Computed values

1. La2MnCo3P4 (space group P-4m2, No. 115): HSE06 calculated band gap 0.0 eV
2. Co2Sb3 (space group R-3c, No. 167): HSE06 calculated band gap 0.0 eV
3. CrMoRu6 (space group P-6m2), +3% uniaxial strain along [11-20]: HSE06 calculated band gap 0.0 eV
4. BaIr (space group R-3m, No. 166): PBEsol calculated band gap 0.0 eV